DFT results

Crystal & Symmetry & Functional & Wavenumber of the lowest-lying optical phonon at the Brillouin zone centre (negative if imaginary) [cm-1] \\
\hline
NbHfO4 & C2/m, #12 & MACE-MPA-0 (machine-learned potential) & -84.87 \\